Computed values

* AlAgMg14 [P4/mmm, tetragonal]: r2SCAN Re εr at 633 nm wavelength -31, imaginary relative permittivity (2nk) at 633 nm 10
* Pd6PtZn5 [Immm]: r2SCAN Re εr at 633 nm wavelength -6.8, imaginary relative permittivity (2nk) at 633 nm 19
* FeMgGe [P4/nmm, tetragonal]: r2SCAN Re εr at 633 nm wavelength -0.68, imaginary relative permittivity (2nk) at 633 nm 11
* MnTi [Pm-3m, cubic]: r2SCAN Re εr at 633 nm wavelength 4.3, imaginary relative permittivity (2nk) at 633 nm 14
* RbB6 [Pm-3m, cubic]: r2SCAN Re εr at 633 nm wavelength -0.28, imaginary relative permittivity (2nk) at 633 nm 0.36
* SrPd2Pt [R-3m]: r2SCAN Re εr at 633 nm wavelength -3.8, imaginary relative permittivity (2nk) at 633 nm 21
* CaYAg2 [P4/mmm]: r2SCAN Re εr at 633 nm wavelength -2.8, imaginary relative permittivity (2nk) at 633 nm 5.2
* Zr2CBi2 [R-3m, rhombohedral]: r²SCAN+rVV10 Re εr at 633 nm wavelength -2.4, imaginary relative permittivity (2nk) at 633 nm 21
* YCa4Se5 [I4/mmm, tetragonal]: r²SCAN+rVV10 Re εr at 633 nm wavelength 3.4, imaginary relative permittivity (2nk) at 633 nm 0.51
* SrPd2AsP [I4/mmm]: r2SCAN Re εr at 633 nm wavelength -2.1, imaginary relative permittivity (2nk) at 633 nm 11
* Zr2ScB6 [P6/mmm, hexagonal]: r2SCAN Re εr at 633 nm wavelength 9.2, imaginary relative permittivity (2nk) at 633 nm 16
* Pt2Ba6P [C2/m, monoclinic]: r²SCAN+rVV10 Re εr at 633 nm wavelength 0.38, imaginary relative permittivity (2nk) at 633 nm 6.1